Calculated properties

## Rb4TlLa3O8 (space group R-3m)
r2SCAN meta-GGA results
Vzz at the Tl nucleus: 8.64 ×10²¹ V/m²
EFG asymmetry parameter η at the Tl site: 0.00
Vzz at the La nucleus: 19.0 ×10²¹ V/m²
EFG asymmetry parameter η at the La site: 0.02
magnitude of the La quadrupole coupling constant: 94.6 MHz
highest-frequency La NQR line: 20.3 MHz